DFT-HSE06 gives Li2SrO2 (space group I41/amd) a formation energy of -2.09 eV per atom.
MS-B86bl predicts that NiFeVHf (space group P4mm) (remark: doubtful: it includes the strain energy of another functional's geometry) has a formation energy of -0.20 eV per atom.
SevenNet-l3i5 (machine-learned potential) predicts that ordered Ba0.5Sr0.5AuP (space group I-4m2) (1 + 1 superlattice) has a formation energy of -0.87 eV per atom.
r2SCAN+D3(BJ) predicts that a 2D sheet of BSe (boron monoselenide) has a formation energy of -0.16 eV per atom.
vdW-DF3-opt1 gives Sr2Ag2Bi2Se3S3 (space group P-1) (2 + 2 superlattice) (remark: doubtful: it includes the strain energy of another functional's geometry) a formation energy of -0.94 eV per atom.
DFT-HSE06 gives AgAuCu2Co2Sn2 (space group Pmmm) (2 + 2 superlattice) (remark: doubtful: the cell isn't fully relaxed) a formation energy of -0.01 eV per atom.
DFT-HSE06 predicts that ZnAsP (space group I212121) (remark: doubtful: it includes the strain energy of another functional's geometry) has a formation energy of -0.18 eV per atom.
r2SCAN+SOC predicts that ordered CaMg0.75Cd0.25 (space group Im-3m) has a formation energy of -0.15 eV per atom.
DFT-PBEsol predicts that AgAlO2 (silver aluminium oxide) (space group P63/mmc) has a formation energy of -2.02 eV per atom.
DFT-r2SCAN predicts that CsCl-type AlPd has a formation energy of -0.90 eV per atom. In experiments on AlPd (phase not stated), the formation enthalpy is -185 kJ/mol.
DFT-PBEsol predicts that BaAgS2 (space group Cmcm) has a formation energy of -1.08 eV per atom.
DFT-r2SCAN predicts that RhNiW (space group C2/m) (2 + 2 superlattice) has a formation energy of -0.10 eV per atom.
MS2 predicts that BSi2As (space group I-42d) (remark: doubtful: it includes the strain energy of another functional's geometry) has a formation energy of -0.07 eV per atom.
vdW-DF-C09 predicts that SnCu3 (space group I4/mmm) has a formation energy of 0.06 eV per atom. When SnCu3 (ε) is measured, the formation enthalpy is -30 kJ/mol.
DFT-HSE06 predicts that BaSrO4 (space group P-1) (2 + 2 superlattice) has a formation energy of -1.96 eV per atom.
DFT-PBEsol gives ZnAuPt2Sr2Ba2 (space group P-6m2) (2 + 2 superlattice) a formation energy of -0.55 eV per atom.
DFT-r2SCAN gives ordered YIn0.5Ga0.5CO (space group P3m1) (1 + 1 superlattice) a formation energy of -1.46 eV per atom.
optPBE-vdW gives VMoGe4 (space group Cmme) (2 + 2 superlattice) a formation energy of -0.06 eV per atom.
SevenNet-0 (machine-learned potential) gives Al3CuNiCo (space group Pmmm) (1 + 1 superlattice) a formation energy of -0.52 eV per atom.
r2SCAN-L gives ordered CaHf0.5Ti0.5Sb2 (space group P2/m) (1 + 1 superlattice) (remark: doubtful: it includes the strain energy of another functional's geometry) a formation energy of -0.80 eV per atom.
DFT-PBEsol gives La2SeSF2 (space group P4mm) (1 + 1 superlattice) a formation energy of -3.08 eV per atom.
DFT-HSE06 gives NiSnBiSb (space group Pm) (1 + 1 superlattice) (remark: doubtful: it includes the strain energy of another functional's geometry) a formation energy of 0.18 eV per atom.
DFT-r2SCAN gives BaSrNi2S6 (space group P-3m1) (2 + 2 superlattice) a formation energy of -1.08 eV per atom.
PBEsol+D3 gives NaKPo (space group P4/nmm) a formation energy of -0.92 eV per atom.